Computed values

r2SCAN ΔSCF on r2SCAN+rVV10 geometries gives a surface Ir atom (bonded to O and 9 Ir, and to S of the adsorbate; 1.1 Å below the adsorbate-free surface's top heavy atom; one of 2 alike) beside adsorbed atomic S on p(2×2)-O/Ir(111) (0.25 ML, fcc hollow) (coverage 0.98 per nm²) a BE(Ir 4f7/2) relative to the Fermi edge with single-line experimental calibration of 60.98 eV, an Ir 4f7/2 binding energy shift relative to the substrate peak of 0.17 eV, an Ir 4f7/2 core-level shift excluding final-state screening, relative to the same line of the substrate of 0.07 eV and a final-state contribution to the Ir 4f7/2 core-level shift relative to the substrate peak of 0.10 eV.